{"compound": "Cd2Zn4S3TeSe2", "space_group": "Cm", "method": "DFT-r2SCAN", "volume [Å³/atom]": 23.9}
{"compound": "monoclinic NbWSe4", "space_group": "Cm", "method": "PBE+D3(BJ)", "volume [Å³/atom]": 20.2}